First-principles data

With r2SCAN meta-GGA, we obtain for an In atom (neighbours O at 2.01, 2.05, 2.08, 2.30 and 2.34 Å; nearest metal Ga at 3.14 Å; 4.95 Å from the defect) at an O vacancy holding two H (charge +1; as two H on metals; the missing O was bonded to 1 Ga and 2 Zn; nearest metals Zn at 1.7 Å, Zn at 2.6 Å, Ga at 3.5 Å, Zn at 3.5 Å and Zn at 3.5 Å) in glassy InGaZnO4 (remark: a learned potential made the glass; this form is never the stable one in HSE06) a local s spin magnetization inside the PAW sphere of 0.001 electrons, an on-site p spin magnetisation within the PAW radius of 0.001 electrons and a d component of the site-projected spin magnetisation (PAW sphere) of 0.000 electrons.